Calculated properties

r2SCAN+rVV10 gives Cs2PtICl3 (Amm2) a Pt–Cl nearest-neighbor distance of 2.31 Å, a Pt–I nearest-neighbor distance of 2.60 Å and a Cs–Cl nearest-neighbor distance of 3.47 Å.